DFT results

## NiRuF6 (No. 149), uniaxially strained by -3% along [1-100]
AM05 results
net magnetization: 0.50 μ_B/atom

## VCrPt6 (P4/mmm), -1.5% biaxial strain in the (001) plane
r2SCAN results
net magnetization: 0.53 μ_B/atom